clean molybdenum (110) surface, reaction GaMe3 → GaMe2* + Me* (GaMe3 = trimethylgallium) at a full inhibitor layer of butanethiol (bound by BuSH → C4H9S* + ½ H2; 5.9 per nm²), less one molecule per cell,, 1.54 nm² supercell by r2SCAN+rVV10 -> Ga–C distance of the forming or breaking bond in the activated complex 2.76 Å, Ga–Mo distance of the forming or breaking bond in the activated complex 2.67 Å, C–Mo distance of the forming or breaking bond in the activated complex 2.28 Å